First-principles data

HSE predicts that Mo on In's site next to a vacancy of In in bixbyite In2O3 (space group Ia-3) (charge +1, spin 1/2, on the In site with 6 O at a mean 2.18 Å and the In site with 6 O at a mean 2.19 Å, about C1 symmetry, nucleus: In with 6 O at 2.11 to 2.22 Å, 2.16 Å from the atom with the most spin) (remark: this charge is never the stable one) has a ¹¹⁵In nuclear quadrupole coupling constant of -108 MHz, a η of 0.54, a local spin population from Voronoi analysis of -0.006 electrons, a s-projected spin magnetization within the atom's PAW sphere of -0.005 electrons, an atomic p spin population ρ_p (PAW sphere) of -0.007 electrons and an atomic d spin population ρ_d (PAW sphere) of 0.001 electrons.

r²SCAN on HSE06 geometries gives the N_O–V_In complex in indium gallium zinc oxide (InGaZnO4) (space group P2/m, No. 10) (Ga and Zn ordered in rows, charge -1, spin 1/2, on the In site with 6 O at a mean 2.19 Å and the O site with 1 Ga and 3 In at a mean 2.15 Å, about C1 symmetry, nucleus: In with 5 O at 2.03 to 2.18 Å, 3.34 Å from the atom with the most spin) (remark: this charge is never the stable one) a ¹¹⁵In nuclear quadrupole coupling constant of 351 MHz and a local spin population from Voronoi analysis of 0.004 electrons.